DFT results

an M-phase (P21/c) HfO₂ (-101) film with 7 layers of metal ions and vacuum on both sides (bare surfaces) was studied in r2SCAN+rVV10 (remark: not checked against measurements), where its surface stress component parallel to the 5.18 Å lattice vector (positive = tensile) equals -2.28 N/m, its surface stress τ transverse to the 5.18 Å unit-cell edge (τ > 0 tensile) equals 5.33 N/m and its magnitude of the surface shear stress along the 5.18 Å cell edge equals 0.14 N/m.